compound	symmetry	system	method	remark	result
amorphous Al2O3 with 7.2 OH per nm²	-	MoO2Cl2 adsorbed on a full inhibitor layer of hexamethyldisilazane (bound by SiMe3(NHSiMe3) + H* → SiC3H9* + SiC3H11N; 2.7 per nm²), less one molecule per cell,, 1.11 nm² cell	transition-state theory on HSE06-D3(BJ)//r²SCAN+rVV10	not checked against measurements; one patch of a glass that a learned potential made; the slab has a lower form; with estimated vibrations	Arrhenius activation energy of molecular desorption at 400 °C 1.25 eV; log10 of the molecular desorption rate constant in s⁻¹ at 250 °C 5.7; log10 of the molecular desorption rate constant in s⁻¹ at 400 °C 8.4; log10 of the molecular desorption rate constant in s⁻¹ at 550 °C 10.1
amorphous HfO2 with 6.7 OH per nm²	-	H2 adsorbed on a full inhibitor layer of acetylacetone (enol) (bound by Hacac + OH* → C5H7O2* + H2O; 3.3 per nm²), 1.19 nm² cell	optB88-vdW//r²SCAN+rVV10	r2SCAN+rVV10 missed its lab check on layers' densities and losses; one patch of a glass that a learned potential made	energy of molecular adsorption, with negative values meaning bound -0.17 eV
gas-phase dissociative ionization e⁻ + SiI(OMe)2 → Si(OMe)2 + I⁺ + 2 e⁻	-	-	B2GP-PLYP-D3(BJ)//ωB97X-D3(BJ)	not checked against measurements	thermodynamic threshold (T = 0 K) 11.62 eV
gaseous ZnCl(OPh)	-	name: chloro(phenoxo)zinc	binary-encounter-Bethe (BEB) theory on Hartree-Fock orbitals with an ωB97M-V threshold	not checked against measurements	total electron impact ionisation cross-section at 10 eV 0.459 Å²; total electron impact ionisation cross-section at 12 eV 1.19 Å²; total electron impact ionisation cross-section at 15 eV 2.93 Å²; total electron impact ionisation cross-section at 20 eV 6.69 Å²; total electron impact ionisation cross-section at 30 eV 12.3 Å²; total electron impact ionisation cross-section at 50 eV 17.4 Å²
P(ads) as an atomic adsorbate on Si-terminated CoSi$_{2}$(111)	-	-	rev-vdW-DF2	-	nearest-neighbour P_ads–Co_surf distance 2.29 angstrom; nearest-neighbour P_ads–Si_surf distance 2.43 angstrom
Cl-covered GaAs(110) at a coverage of 5.9 Cl atoms/nm², starting from the clean surface	-	cell area 1.35 nm²	HSE06//r²SCAN+rVV10	a rebuilt layer, which a real surface needn't reach; r2SCAN+rVV10 missed its lab check on level shifts	valence band edge of the slab, referenced to the vacuum level -6.80 eV; conduction band minimum of the slab relative to vacuum -5.17 eV
the gas-phase reaction Zn(N(CH3)2)(C2H5) → Zn(N(CH3)2) + C2H5	-	-	CCSD(T)//PBE0-D3(BJ)	not checked against measurements	reaction enthalpy at 298 K 304.8 kJ/mol
gaseous GeMe3(NHtBu)	-	-	PBE0-D3(BJ)	-	molecular dipole 0.57 D; energy of the highest-lying occupied molecular orbital -6.19 eV; computed HOMO/LUMO gap, ΔE$_{H}$-L 5.89 eV; zero-point vibrational energy (ZPVE) 651.9 kJ/mol; standard entropy S° at 298 K 493 J/(mol K); harmonic frequency of the mode with the highest IR intensity 837 cm^-1
silicon-rich amorphous SiN:H network in which H makes up 13% of the atoms (Si$_{52}$N$_{56}$H$_{16}$ cell)	-	reaction Si-N + H2 → Si-H + H-N of one molecule with one Si-N bond, at one 1.79 Å bond picked for a low transition state, with the attacked Si bonded to 2 N and 2 Si, and the leaving N to 3 Si at angles of 112° and 115° to the bond, at the transition state	r²SCAN+rVV10	the glass is a bond-switching model; the attacked bond doesn't fully break	partial-Hessian imaginary frequency (remaining host atoms fixed) 1333 cm^-1; interatomic distance from the attacked Si center to the leaving-group N 1.93 angstrom; Si(attacked)–H(attacking, from the molecule) distance 1.82 angstrom; interatomic distance between the reacting molecule's attacking H and the migrating H 1.06 angstrom; N···H distance (leaving atom to transferred atom) 1.28 angstrom
C	Fd-3m	interstitial B, in its lowest form at each charge	DD-r²SCAN	a doubtful state	donor level (+/0) above E$_{v}$ 1.22 eV; pressure coefficient of the (+1/0) charge transition level with respect to the valence band edge 3 meV/GPa; pressure coefficient of the depth of the (+1/0) charge transition level below the conduction band edge 2 meV/GPa
H loss from Si$_{2}$H$_{6}$* to give SiH$_{3}$SiH$_{2}$* and H* on the Si-terminated (112) facet of tetragonal-phase MoSi$_{2}$ already carrying 19.4 Mo adatoms per nm²	-	A = 1.24 nm²	rev-vdW-DF2	this method missed its lab check on clean surfaces' barriers; the surface itself rearranges; the layer rearranges into a lower form than its reference; only an estimate, as no saddle converged	E$_{TS}$ − E(gas-phase reactant) -3.25 eV
MoF$_{2}$Cl⁻ + Cl dissociation channel of electron attachment to an isolated MoF$_{2}$Cl$_{2}$ molecule	-	-	PBE0-D3(BJ)//ωB97X-D3(BJ)	not checked against measurements	thermodynamic threshold (T = 0 K) 1.70 eV
NH$_{2}$/NH-terminated amorphous Si$_{3}$N$_{4}$ (4.3 NH$_{2}$/nm², 4.3 NH/nm²)	-	bis(ethylcyclopentadienyl)ruthenium adsorbed on a full inhibitor layer of benzoic acid (bound by PhCOOH + NH2* → C7H5O2* + NH3; 4.3 per nm²), supercell area of 1.16 nm²	HSE06-D3(BJ)//r²SCAN+rVV10	not checked against measurements; one patch of a glass that a learned potential made; the slab has a lower form	energy of molecular adsorption, with negative values meaning bound -0.75 eV
amorphous InGaZnO4	-	O atom (bonded to 1 Ga and 2 Zn; to 1 Ga and 3 Zn without the defect; 2.81 Å from the defect) at an O vacancy holding two H (charge 0; as two H on metals; the missing O was bonded to 3 In and 1 Zn; nearest metals In at 2.1 Å, In at 2.3 Å, Zn at 2.3 Å, In at 2.4 Å and Zn at 2.9 Å)	r2SCAN	not checked against measurements; a learned potential made the glass; includes a lasting rearrangement of the glass; with the core hole its sign may differ	initial-state O 1s core-level binding energy shift relative to the O average in the defect-free film 0.21 eV; ΔE$_{B}$(O 1s, initial state) with respect to the same site in the defect-free cell -0.23 eV
an Al dangling bond (backed by three N) near the interface of Si3N4 on the polar faces of Al0.25Ga0.75N	-	0.7 Å into the Al0.25Ga0.75N from interface 1, the metal face, (0001), of Al0.25Ga0.75N against Si3N4, total charge +1, reaction: Al-H + H on an anion → bare Al + H2	HSE06	one path at one site in one model; not checked against measurements	activation energy of the forward reaction 1.09 eV; reverse activation energy 0.19 eV; reaction energy 0.90 eV
amorphous Ga-Zn oxide (Ga:Zn = 2:1)	-	Ga atom (bonded to 4 O; 3.53 Å from the defect) at an O vacancy (charge +2; the missing O was bonded to 2 Ga and 2 Zn; nearest metals Ga at 1.8 Å, Zn at 2.3 Å, Zn at 2.6 Å, Ga at 2.6 Å and Zn at 3.0 Å)	LAK on r²SCAN geometries	such values missed their lab check; a learned potential made the glass; includes a lasting rearrangement of the glass	⁷¹Ga quadrupole coupling C_Q (eQV_zz/h) 22.5 MHz